DFT results

formula & space group & case & theory & result \\
\hline
Ir$_2$O$_7$Sc$_2$ & Fd$\bar{3}$m & neutral O-site vacancy (next to 4 Sc), 44-atom cell & HSE06 & electronic density of states near the Fermi level (within about 0.4 eV) 0.321 states/eV per atom \\
AlAu$_4$P$_{10}$ & R3m & neutral P-site vacancy (site 3 of 4), 30-atom cell & rMS-RPBEl & electronic density of states near the Fermi level (within about 0.4 eV) 0.196 states/eV per atom \\
AlBa$_2$Zn & R3m & substitutional Ga impurity at the Al site, 1 in 7 & r²SCAN & electronic density of states near the Fermi level (within about 0.4 eV) 0.965 states/eV per atom \\
B$_2$Ba$_3$Pt$_7$ & C2/m & substitutional C impurity at the B site, 1 in 6 & HSE06 & electronic density of states near the Fermi level (within about 0.4 eV) 0.241 states/eV per atom \\
gamma-TiAl & P4/mmm & Zr substituting for Ti, 1 in 16 & PBEsol & electronic density of states near the Fermi level (within about 0.4 eV) 0.892 states/eV per atom \\
ZrIrAs & P31m & neutral As vacancy (next to 6 Ir and 3 Zr), 27-atom cell & PBEsol+SOC & electronic density of states near the Fermi level (within about 0.4 eV) 0.503 states/eV per atom \\
C$_7$Ta$_3$Ti$_2$V$_2$ & R$\bar{3}$m & substitutional Ge impurity at the C site (next to 3 Ta and 3 Ti), 14.3% Ge & HSEsol & electronic density of states near the Fermi level (within about 0.4 eV) 0.318 states/eV per atom \\
BaPt$_4$Si$_4$ & I4/m & substitutional Sr impurity at the Ba site, 1 in 4 & r²SCAN+SOC & electronic density of states near the Fermi level (within about 0.4 eV) 0.257 states/eV per atom \\
L12 TiPd3 & Pm-3m & Mn substituting for Ti, 1 in 8 & r²SCAN & electronic density of states near the Fermi level (within about 0.4 eV) 0.279 states/eV per atom; electron spin polarization in an energy window around E$_F$ 1.34 %; net spin magnetic moment per cell 4.683 μ_B; highest spin magnetic moment among all atomic sites 4.384 μ_B \\
NiZr$_8$ & I4/mmm & - & r²SCAN+rVV10 & electronic density of states near the Fermi level (within about 0.4 eV) 1.386 states/eV per atom \\
S$_3$Ti$_2$V & P6$_3$22 & - & LDA & electronic density of states near the Fermi level (within about 0.4 eV) 0.698 states/eV per atom \\
GaNi$_4$Zr & F$\bar{4}$3m & neutral Ga on the Zr site, 24-atom cell & OFR2 & electronic density of states near the Fermi level (within about 0.4 eV) 0.752 states/eV per atom \\
Sc3Ru2In3 & P31m & - & PBEsol & electronic density of states near the Fermi level (within about 0.4 eV) 0.701 states/eV per atom \\
InNbPt$_6$ & P4/mmm & substitutional Ti impurity at the Nb site, 1 in 4 & rev-vdW-DF2 & electronic density of states near the Fermi level (within about 0.4 eV) 0.401 states/eV per atom \\
Ag$_2$Al$_8$Cu$_3$ & Cmmm & - & HSE06 & electronic density of states near the Fermi level (within about 0.4 eV) 0.219 states/eV per atom \\
As$_4$HfLa$_4$O$_4$Ru$_2$Zr & I$\bar{4}$2m & - & optB88-vdW & electronic density of states near the Fermi level (within about 0.4 eV) 0.283 states/eV per atom \\